First-principles data

Compound	Space group	Case	Functional	Remark	Result
the reaction MoCl4* + H* → MoCl3* + HCl* on Si-terminated tetragonal MoSi2(112) precovered with 7.3 H per nm²	-	1.24 nm² cell	rev-vdW-DF2	this method missed its lab check on clean surfaces' barriers; the barrier may be too high, as the path starts above the reactants' lowest state; the surface itself rearranges; the layer rearranges into a higher form than its reference, and a lower one may exist; the barrier may be too low, as DFT didn't follow the whole path; only an estimate, as no saddle converged	energy barrier measured from the isolated adsorbed reactants 1.58 eV; difference in gas-referenced transition-state energy between the covered and clean surfaces (covered − clean) 0.97 eV
Si0.5Ge0.5(100)-(2×1), with one Cl on each dimer atom	-	surface Si atom (bonded to 2 Si and Ge, and to F of the adsorbate; 3.3 Å below the adsorbate-free surface's top heavy atom) beside reacted ClF3 (split into Cl (on Si) and 3 × F (on Si)), coverage 0.82 per nm²	r2SCAN ΔSCF on r2SCAN+rVV10 geometries	one random arrangement of the alloy; other products may be lower	BE(Si 2p3/2) relative to E_vac of the surface prior to adsorption (single-line experimental calibration) 106.31 eV; XPS chemical shift of Si 2p3/2 from the substrate component 1.00 eV; Si 2p3/2 initial-state shift vs. the substrate line 0.62 eV; final-state component of the Si 2p3/2 CLS (referenced to the substrate line) 0.38 eV
CH3Cl on Al/Ru-terminated RuAl(110)	-	-	rev-vdW-DF2	this method missed its lab check	E_ads (negative if bound) -0.69 eV; ΔEf (vs. CH4(g), HCl(g), H2(g)) 0.16 eV
a single Co adatom on Mo(110) with Zn in a quarter of its top layer	-	-	r2SCAN+rVV10	this method missed its lab check on metal adatoms; the added element's arrangement is assumed	E_ads (vs. isolated atom, negative = bound) -4.098 eV
diamond-cubic Ge	Fd-3m, No. 227	Cu_Ge, at the measured lattice, charge -2, spin 1/2, about Cs symmetry, nucleus: Ge with 4 Ge at 2.45 to 2.47 Å, 5.95 Å from the atom with the most spin, mean of 2 alike	r2SCAN on HSE06 geometries	probably depends on the cell's size; sensitive to the k-mesh	Voronoi atomic spin population ρ 0.037 electrons
hydroxylated α-Al2O3(0001), with 15.3 bridging OH per nm²	-	band of the O-H stretch of OH bonded to two Al (the higher in wavenumber of 2 such; 3 modes per cell) at the reacting site before the step O-H* + Si(nPr)Cl3 → O-Si(nPr)Cl2* + HCl, 1.4 nm² cell	DFT (PBEsol)	-	mean bond length ⟨r⟩ of the stretching bonds 0.968 angstrom
β-Si3N4(0001) with 6.0 NH2 and 6.0 NH per nm²	-	band of the N-H stretch of NH bonded to two Si (one mode per cell) at the reacting site before the step N-HfCl(NH2)2* + NH3 → N-Hf(NH2)3* + HCl (earlier: HfCl4 binds at N-H and loses Cl as HCl, then NH3 replaces the grafted group's Cl with NH2, releasing HCl (twice)), 1.5 nm² cell	r2SCAN+rVV10	-	mean bond length ⟨r⟩ of the stretching bonds 1.018 angstrom; Cartesian spring constant between the bonded atoms along the internuclear axis 39.4 eV/Å²
amorphous InZnO_x (In/Zn = 2/1)	-	O atom (bonded to 1 In and 2 Zn; 3.16 Å from the defect) at an O vacancy holding one H (charge +1; as H on metal; the missing O was bonded to 3 In and 1 Zn; nearest metals In at 2.0 Å, Zn at 2.2 Å, In at 2.2 Å, In at 2.7 Å and Zn at 3.3 Å)	DFT (r2SCAN)	not checked against measurements; a learned potential made the glass; without the cell's charged background, about 0.2 eV higher per unit of positive charge; with the core hole its sign may differ	initial-state oxygen 1s core-electron binding energy minus its mean value in the film without defects -0.16 eV; O 1s BE shift (initial state only, same atom, defective minus pristine) 0.09 eV
Hf0.5Zr0.5O2:Tb (Pca2₁, 12.5% cation-site substitution, 3.12% of O sites vacant for charge balance)	-	fully relaxed, one Hf14Zr14Tb4O62 SQS, uniform shift-across (SA) switching path through Pbcm, O passing through the cation planes	DFT (r2SCAN)	not checked against measurements	barrier height for polarization switching 173.2 meV per formula unit; energy of the switched state relative to the initial state, with the dopant sites unchanged 25.5 meV per formula unit; Ps along c (ΔP/2) 70.4 μC/cm²
aqueous oxidation of the Ge-Ge bond of GeH3-GeH3 (a cluster model of germanium) by ClO⁻	-	3 additional explicit water molecules, 1 M etchant, single-step oxidation	B3LYP-D4/C-PCM	this method missed its lab check; only the oxidant's O transfer was searched, and its Cl transfer may be much faster; ωB97M-V's barriers for Ge and SiGe are far above those from measured etch rates	increase in Gibbs energy at 25 °C across the pair of points setting the barrier in ωB97M-V 112.0 kJ mol⁻¹
m-O2Zr	-	Si_Zr–Al_Zr, charge 0, spin 1/2, about C1 symmetry, nucleus: Zr with 7 O at 2.04 to 2.36 Å, 2.16 Å from the atom with the most spin	r2SCAN on HSE06 geometries	a lower, rearranged state exists; the isotropic part lacks core polarization; in a test radical the isotropic part was over 25% off the all-electron value	axial hyperfine parameter b of ⁹¹Zr (defined by A∥ = a + 2b) -0.42 MHz
amorphous GaZnO_x (Ga/Zn = 1/1)	-	O atom (bonded to 2 Ga and 1 Zn; 2.73 Å from the defect) at an O vacancy holding two H (charge +2; as one H on metal and a hydroxyl; the missing O was bonded to 2 Ga and 1 Zn; nearest metals Ga at 1.5 Å, Zn at 2.4 Å, Ga at 2.5 Å, Zn at 3.1 Å and Zn at 3.3 Å)	LAK on r2SCAN geometries	such values missed their lab check; a learned potential made the glass	¹⁷O C_Q 4.09 MHz